Computed values

1. α-cristobalite SiO₂(101) slab bearing 4.9 single silanols (≡Si-OH) per square nanometer of surface, band of the O-H stretch of hydrogen-bonded OH bonded to Si (one mode per cell) at the reacting site after the step O-SiMe3* + WF6 → O-WF5* + SiMe3F (earlier: SiMe3(NMe2) binds at O-H and loses NMe2 as HNMe2), 1.6 nm² cell: rev-vdW-DF2 (remark: the product may have lower forms) average bond length for the stretching mode 0.973 Å